Calculated properties

1. CuInSeS (#24): DFT-r2SCAN total magnetic moment per atom 0.00 μB per atom
2. ZnSb2O6 (#136): DFT-HSE06 total magnetic moment per atom 0.00 μB per atom